Calculated properties

[r2SCAN+rVV10 with HSE06 band edges] TeO3(01-12) (R-3c) deposited on Si2N2O(110) (Cmc21): VBO (TeO3 − Si2N2O) = -0.41 eV, CBO (TeO3 − Si2N2O) = -3.91 eV
[r2SCAN+rVV10 with HSE06 band edges] CuZn(110) in contact with Al2O3(11−20) (corundum structure): Ec − EF at the interface = 3.36 eV
[r2SCAN with hybrid band edges] Al0.7Ti0.3O1.65 deposited on ML WS2 (remark: a learned potential made the glass; this method failed its lab check): CBO (Al0.7Ti0.3O1.65 − WS2) = 0.918 eV, VBO (WS2 − Al0.7Ti0.3O1.65) = 3.051 eV
[r2SCAN+rVV10] AlInP2(112) (P-4m2) [zincblende (110)] covered by GaAs(110) (F-43m), coincidence cell 2: separation work = 1.84 J/m^2, min. cross-interface atomic distance = 2.36 Å, interfacial dipole = 0.05 eV
[r2SCAN+rVV10 with HSE06 band edges] Sn(100) in contact with MgO(110) (rock salt type): Ec − EF at the interface = 2.92 eV
[r2SCAN with HSE06 band edges] ErAu on AlP(001) (remark: this method failed its lab check; 4f levels left out): Ec − EF at the interface = 0.23 eV, EF − Ev at the interface = 2.03 eV
[r2SCAN+rVV10] Cu2ZnSnS4(100) (I-4) covered by Er(10-10) (P63/mmc): smallest cross-interface atomic separation = 2.58 Å
[r2SCAN meta-GGA] PdGa5 on top of BAs(001): interfacial energy = 0.36 J/m^2
[r2SCAN+rVV10] I41md NbAs(101) on Cmcm CaPtO3(001): smallest cross-interface atomic separation = 1.85 Å
[r2SCAN+rVV10 with HSE06 band edges] HfO2(001) (P42/nmc) deposited on Mg3NF3(100) (Pm-3m): VBO (HfO2 − Mg3NF3) = -2.55 eV, CBO (HfO2 − Mg3NF3) = -1.72 eV
[r2SCAN with HSE06 band edges] Zr3Cu4Si2 on top of GaP(001) (remark: this method failed its lab check): Ec − EF at the interface = 0.98 eV, EF − Ev at the interface = 1.26 eV
[r2SCAN+rVV10] Cr(110) in contact with ZrO2(210) (polar orthorhombic hafnia structure) (remark: this method failed a lab check: a work of adhesion's change between two substrates): ideal work of separation (W_sep) = 1.58 J/m^2, work of adhesion (capped at twice the metal surface energy) = 1.58 J/m^2, contact angle (CA) = 120 deg